Computed values

Task: estimate the Boltzmann equation in r²SCAN result for Ba1 Mn2 Sb2 (I4/mmm) (remark: without scattering by spins).
Answer: lattice thermal conductivity anisotropy ratio κ_max/κ_min at 300 K (BTE, r2SCAN) 2.01, minimum principal component of κph(300 K) from the BTE at the r²SCAN level 1.31 W m-1 K-1 and lattice thermal conductivity (κxx + κyy + κzz)/3 at 300 K in r2SCAN 2.2 W m-1 K-1

Q: What does r²SCAN+rVV10 give for In4GeSb2Te (I-42m)?
A: The formation energy is -0.20 eV atom⁻¹.